Al2SiTe [I-42d], strained +0.75% in shear between [001] and [100] by hybrid DFT (HSE06) => computed bandgap energy 1.59 eV